compound & symmetry & method & result \\
\hline
MoNi & Cmcm & r2SCAN & magnitude of C_Q(Ni) 2.46 MHz; max. NQR freq. (Ni) 1.27 MHz \\
Sc2HfNbO & P4/mmm & r2SCAN & magnitude of C_Q(Hf) 115 MHz; max. NQR freq. (Hf) 24.6 MHz; electric field gradient V_zz at Nb 1.43 ×10²¹ V/m²; asymmetry parameter η of the Nb EFG tensor 0.00; magnitude of C_Q(Nb) 11.0 MHz; max. NQR freq. (Nb) 1.84 MHz \\
LiGaS2 & Pna21 & r2SCAN & magnitude of C_Q(Ga) 2.16 MHz; max. NQR freq. (Ga) 1.10 MHz \\
C13H11BrF3NO4 & P-1 & r2SCAN+rVV10 & magnitude of C_Q(Br) 583 MHz; max. NQR freq. (Br) 293 MHz \\
ZrV(PO4)2 & C2/m & r2SCAN+U & magnitude of C_Q(V) 8.04 MHz; max. NQR freq. (V) 1.72 MHz; electric field gradient V_zz at P -3.54 ×10²¹ V/m²; asymmetry parameter η of the P EFG tensor 0.01 \\
Hg4TeSe2S & I-42m & r2SCAN+rVV10 & magnitude of C_Q(S) 3.30 MHz; max. NQR freq. (S) 1.65 MHz \\
LaNiPdSi2 & I-4m2 & r2SCAN & magnitude of C_Q(Ni) 0.733 MHz; max. NQR freq. (Ni) 0.367 MHz; electric field gradient V_zz at Pd 1.67 ×10²¹ V/m²; asymmetry parameter η of the Pd EFG tensor 0.00; magnitude of C_Q(Pd) 26.7 MHz; max. NQR freq. (Pd) 8.00 MHz \\
K2BO2(OH) & Pnma & r2SCAN & magnitude of C_Q(B) 2.46 MHz; max. NQR freq. (B) 1.32 MHz \\
Rb2BeSiO4 & Fddd & r2SCAN & magnitude of C_Q(O) 2.14 MHz; max. NQR freq. (O) 0.620 MHz \\
CaCoIrGe2 & I-4m2 & r2SCAN & magnitude of C_Q(Co) 32.1 MHz; max. NQR freq. (Co) 6.87 MHz; electric field gradient V_zz at Ge 5.71 ×10²¹ V/m²; asymmetry parameter η of the Ge EFG tensor 0.59; magnitude of C_Q(Ge) 27.0 MHz; max. NQR freq. (Ge) 4.38 MHz \\
Tl2MnF5·H2O & Cmcm & r2SCAN+U+rVV10 & magnitude of C_Q(H) 0.242 MHz; max. NQR freq. (H) 0.188 MHz \\
BaCuIn2Sn & I4mm & r2SCAN & magnitude of C_Q(Cu) 5.76 MHz; max. NQR freq. (Cu) 2.88 MHz; electric field gradient V_zz at In 9.52 ×10²¹ V/m²; asymmetry parameter η of the In EFG tensor 0.49; magnitude of C_Q(In) 178 MHz; max. NQR freq. (In) 29.1 MHz \\